First-principles data

Al(acac)(CH3)* → Al(CH3)* + acac* on the Al/Ru-terminated RuAl(110) surface, acac: acetylacetonate / harmonic transition-state theory on RPBE//rev-vdW-DF2 (remark: DFT didn't follow the whole path) / log10 of the forward rate constant in s⁻¹ at 200 °C: 7.1 / log10 of the forward rate constant in s⁻¹ at 300 °C: 8.3 / log10 of the forward rate constant in s⁻¹ at 400 °C: 9.2 / log10 of the reverse rate constant in s⁻¹ at 300 °C, per site at unit coverages: 10.0
2H-WSe2 in P63/mmc, N dopant on a Se site neighboring a Nb dopant on a W site, 2H polytype, lattice fixed to experiment, defect charge -1, point group Cs / DFT-PBEsol / mean separation of the defect's nitrogen atom from 2 neighbouring tungsten atoms: 1.992 Å
monoclinic HfO2(-111), initially bare, with 0.8 HBr per nm² added, recoil ejection of OH from the surface, OH with 2 O-Hf bonds to the surface given a translational kick straight out along the normal, its O starting 1.11 Å under the highest atom, in a 1.31 nm² cell at 0 K / DFT-r2SCAN / mean O–Hf anchoring bond length, pre-kick: 2.16 Å / O-H bond length within the group before the kick: 0.97 Å / sum of Bader charges over the group's atoms prior to recoil: -0.67 e / initial Bader charge of the O recoil atom: -1.32 e / mean Bader charge on the bonded Hf neighbors before the kick: 2.63 e
a-In-Zn-O (cation ratio In:Zn = 1:5), O atom (bonded to 1 In and 3 Zn; 2.98 Å from the defect) at interstitial H (charge +1; as a hydroxyl; nearest metals Zn at 2.4 Å, Zn at 2.4 Å, Zn at 2.5 Å, Zn at 2.6 Å and Zn at 2.7 Å) / DFT-r2SCAN (remark: not checked against measurements; a learned potential made the glass; includes a lasting rearrangement of the glass; without the cell's charged background, about 0.2 eV higher per unit of positive charge; with the core hole its sign may differ) / initial-state chemical shift of the O 1s binding energy from its mean in the defect-free film: 0.44 eV / O 1s binding energy shift without final-state effects, relative to the same atom in the absence of the defect: -0.13 eV
zinc-blende SiGe, Ga dopant on a Si site neighboring a vacancy on the Ge sublattice, atomically ordered alloy, net magnetization 0 μB/cell (q = +1), 1 μB/cell (q = 0) / DFT-HSE06 (remark: the same atoms are lower as another defect; the carrier changes its orbital on the way; such barriers missed their lab check, and real ones can be far lower) / activation barrier for capture of an electron at charge +1, Marcus model: 1.59 eV / Eb,p (classical, CC diagram, q = 0 before capture): 0.01 eV / hole capture barrier from Marcus theory (initial charge state 0): 0.01 eV
interstitial Be in a-SiN:H with 20 at.% H, midgap Fermi level / DFT-r2SCAN (remark: not checked against measurements; the glass is a bond-switching model; no lower charge was tried; the guest binds to a flaw of the glass in some cells) / charge state with the lowest formation energy: 0.00 e
the aqueous cleavage of the Si-N bond of Si(NHSiH3)(OH)2-NHSiH3 (a cluster model of silicon nitride) by acid hydrolysis with H3O⁺, 3 further explicit waters, etchant at 1 mol/L, associative path / LC-ωPBE-D3(BJ)/SMD//B3LYP-D4 (remark: this method missed its lab check) / activation free energy from the separated reactants to the first transition state (Si–O bond formation) at 25 °C: 48.2 kJ mol⁻¹ / Int3 adduct free energy vs. free reactants (25 °C): 45.1 kJ mol⁻¹ / G(INT4, adduct) − G(separated reactants) at 25 °C: -5.1 kJ mol⁻¹
GaF3(01-12) at its sixfold site, reaction Ga(OCH3)2* + F* + CH3OH(g) → Ga(OCH3)3* + HF(g) at a top Ga atom (originally bonded to 6 F), 2.01 nm² cell / rev-vdW-DF2//r2SCAN+rVV10 (remark: not checked against measurements; a state may be metastable) / ligand-uptake reaction energy: 0.34 eV
a-Ga-Zn-O (cation ratio Ga:Zn = 1:2), Ga atom (with a share of the trapped electrons; neighbours O at 1.86, 1.87 and 1.92 Å; nearest metal Ga at 2.62 Å; 1.56 Å from the defect) at an O vacancy (charge 0; the missing O was bonded to 3 Ga and 1 Zn; nearest metals Ga at 1.6 Å, Ga at 1.7 Å, Ga at 2.1 Å, Zn at 2.4 Å and Ga at 3.1 Å) / r2SCAN ΔSCF (remark: not checked against measurements; a learned potential made the glass) / Ga 2p core-level shift (CLS) from the mean Ga binding energy in the pristine film: -0.26 eV
amorphous 2:1:3 indium-gallium-zinc oxide, Zn atom (bonded to 3 O; to 4 O without the defect; 1.44 Å from the defect) at an O vacancy (charge 0; the missing O was bonded to 2 In and 2 Zn; nearest metals Zn at 1.4 Å, In at 1.8 Å, Zn at 1.9 Å, In at 2.5 Å and In at 3.5 Å) / HSE06 on r2SCAN geometries (remark: such values missed their lab check; a learned potential made the glass) / ⁶⁷Zn quadrupolar coupling constant C_Q: -16.1 MHz
α-cristobalite SiO2(101) with 4.9 single silanols per nm², band of the bend of OH bonded to Si (mixed with the Si-O stretch of OH bonded to Si; motion of the slab's own bonds; one mode per cell) at the reacting site before the step O-H* + GaMe3 → O-GaMe2* + CH4, 1.6 nm² cell / rev-vdW-DF2 (remark: not checked against measurements) / absolute IR intensity A per cell (E-field perpendicular to the surface): 11 km/mol
AlSb (F-43m) with Sn replacing 3.12% of the Al atoms (5.4×10²⁰ cm⁻³), neutral dopant repeated periodically, cell clamped at the dopant-free r2SCAN+rVV10 lattice, SO coupling ignored / LAK on r2SCAN geometries (remark: not checked against measurements; its carriers are neither clearly free nor bound) / L-valley energy relative to the conduction band minimum in the undoped host: 0.216 eV / Γ-valley energy relative to the conduction band minimum in the undoped host: 0.706 eV
amorphous Ga-Zn oxide (Ga:Zn = 1:5), H on metal at interstitial H (charge -1) / DFT-r2SCAN (remark: such values missed their lab check, which had only other elements; a learned potential made the glass; some sites include a lasting rearrangement of the glass; most sites probably have a lower form) / mean magnitude of the ²H quadrupolar coupling constant C_Q over 27 sites: 0.063 MHz / ²H nuclear quadrupole coupling constant C_Q (absolute value, minimum over 27 sites): 0.036 MHz / max. absolute ²H QCC (C_Q, 27 sites): 0.095 MHz / ²H C_Q magnitude std. dev. (1σ, 27 sites): 0.017 MHz / average of abs(C_Q) for hydrogen-2 over the 18 sites where it is bound to 2 Zn: 0.063 MHz / average of abs(C_Q) for hydrogen-2 over the 4 sites where it is bound to 3 Zn: 0.055 MHz
HF2⁻-induced splitting of SiF3-OSi(OH)3 (SiO2 model cluster) at its Si–O bond under aqueous conditions, no further explicit solvent waters, etchant at 1 M, associative pathway / r2SCAN-D4/SMD//B3LYP-D4 (remark: this method missed its lab check; with so few waters the barrier may be far off) / Gibbs free energy barrier at 25 °C (largest rise from the reactants or any preceding minimum): 49.7 kJ mol⁻¹ / log10 of the Eyring rate constant per bond (s⁻¹) at 25 °C and 1 M etchant: 4.1
gaseous Pt(SiH2Cl)(CH3)2Cl(CO)2 / ωB97X-D3(BJ) / total dipole moment: 3.05 D
InN(0001):H, reaction SiH2(g) + H* → SiH3* (insertion in a surface bond) at a surface In atom, three-quarters of the surface atoms H-terminated, A = 1.30 nm² per cell / r2SCAN+rVV10 (remark: the path's product lies well above the lowest) / bond distance of the new Si-In bond in the product state: 2.93 Å / bond distance of the new Si-H bond in the product state: 1.53 Å
reaction Rh(C2H4)2(Cp)* → Rh(C2H4)2* + (Cp)* on Rh(111) precovered with 3.8 NH per nm², A = 1.57 nm² / r2SCAN+rVV10//rev-vdW-DF2 (remark: the same calculation in rev-vdW-DF2 missed its lab check on clean surfaces' barriers; the energy of spin polarization is rev-vdW-DF2's; any barrier to entering the layer is left out; only an estimate, as no saddle converged; the slab's lower magnetic state isn't used) / apparent activation barrier, referenced to the gas-phase reactant: -0.24 eV
CoSi(100) slab with one Zr atom substituted at the Co site 4.3 Å below its Co/Si-terminated surface / r2SCAN+rVV10 on rescaled rev-vdW-DF2 geometries (remark: the same calculation in rev-vdW-DF2 missed its lab check on pure metals; the slab may have a lower magnetic state; the clean slab may be magnetic) / E_f(Zr_Co) vs. solid Zr and FM bulk Co: 3.25 eV
InF3 (01-12), ligand transfer F* + HBr → Br* + HF, which hands Br to a top In atom (originally bonded to 6 F), cell area 1.17 nm² / HSE06-D3(BJ)//r2SCAN+rVV10 (remark: not checked against measurements) / initial-state adsorption energy E_ads (negative values indicate binding): -0.33 eV / reaction energy ΔE = E(separated products) − E(separated reactants): -0.66 eV / reaction energy from the separated reactants to the adsorbed products, before desorption: -1.18 eV / energy of the desorbed gaseous product relative to its adsorbed state: 0.52 eV
CCHCH2CHCCH2CH2CO/Pt(111) / RPBE//rev-vdW-DF2 (remark: the same calculation in rev-vdW-DF2 missed its lab check) / formation energy relative to CH4(g), H2O(g) and H2(g): 10.21 eV
amorphous In-Ga-Zn oxide (In:Ga:Zn = 3:2:1), O atom (bonded to 1 In, 1 Ga and 1 Zn; 3.66 Å from the defect) at an O vacancy holding one H (charge -1; as H on metal; the missing O was bonded to 3 In; nearest metals In at 1.9 Å, In at 2.0 Å, In at 2.4 Å, In at 3.0 Å and Ga at 3.5 Å) / DFT-r2SCAN (remark: not checked against measurements; a learned potential made the glass; metals trap two of the electrons, and in HSE06 such forms are almost never as stable as charge +1; without the cell's charged background, about 0.2 eV higher per unit of positive charge; with the core hole its sign may differ) / initial-state chemical shift of the O 1s binding energy from its mean in the defect-free film: -0.36 eV / O 1s binding energy shift without final-state effects, relative to the same atom in the absence of the defect: -0.25 eV
TiN(111)–orthorhombic Hf0.5Zr0.5O2–TiN(111) sandwich structure with its oxygen content raised by 5.6 atoms/nm², added O atom (bonded to 1 Hf at 2.04 Å and 3 Ti at 2.13 to 2.15 Å; 1.2 Å outside the electrode's outer plane that the polarization points towards) at interstitial O (1.2 Å outside the electrode's outer plane that the polarization points towards) in a stack / r2SCAN ΔSCF (remark: atoms' shifts narrowly missed their lab check; one small model of the interface; the oxide has a head-to-head domain wall; includes a wider rearrangement of the stack; atoms move off their sites; the oxide's binding energies are probably too high) / O 1s BE (vs. EF, calibrated to one measured line): 531.40 eV
amorphous 5:1:3 indium-gallium-zinc oxide, O atom (bonded to 4 In; 2.95 Å from the defect) at an O vacancy (charge 0; the missing O was bonded to 4 In; nearest metals In at 1.8 Å, In at 1.9 Å, In at 1.9 Å, In at 3.6 Å and In at 3.7 Å) / LAK on r2SCAN geometries (remark: such values missed their lab check; a learned potential made the glass) / ¹⁷O NMR quadrupolar coupling parameter C_Q: 3.21 MHz
amorphous In-Ga oxide (In:Ga = 1:5), O atom (bonded to 3 Ga; 2.90 Å from the defect) at interstitial H (charge -1; as H on metal; nearest metals Ga at 1.6 Å, In at 2.0 Å, In at 3.3 Å, Ga at 3.4 Å and Ga at 3.5 Å) / DFT-r2SCAN (remark: not checked against measurements; a learned potential made the glass; usually not the lowest form at this charge; without the cell's charged background, about 0.2 eV higher per unit of positive charge; with the core hole its sign may differ) / initial-state chemical shift of the O 1s binding energy from its mean in the defect-free film: -0.34 eV / O 1s binding energy shift without final-state effects, relative to the same atom in the absence of the defect: 0.07 eV